Computed values

DFT (LDA) run on TiMnNa2S4 [P2/m, No. 10] finished: near-Fermi-level density of states (DOS, window half-width ≈ 0.4 eV) = 0.361 states/eV per atom, highest spin magnetic moment among all atomic sites = 4.361 μB
DFT-PBEsol run on NiIrV6 [Pm-3, No. 200] finished: near-Fermi-level density of states (DOS, window half-width ≈ 0.4 eV) = 1.004 states/eV per atom